First-principles data

crystal, symmetry, theory, remark, CBM effective mass [m_0]
PbZn4Se3Te2, #160, HISS, -, 0.80
NaAlS2, #15, DFT (LDA), -, 0.26
SrCdF4, #88, DFT (r2SCAN), -, 0.53
Cs4Li4Te3S, I4mm, rMGGAC, doubtful, 0.77
MgY2O4, Cmce, HLE17, -, 1.28
Ga4Al2P3As3, #115, rVV10, doubtful, 0.11
ordered Mg0.5Hg0.5SnAsP, #5, MGGAC, -, 0.11
LiSr2AgSb2, #187, DFT (r2SCAN), -, 0.32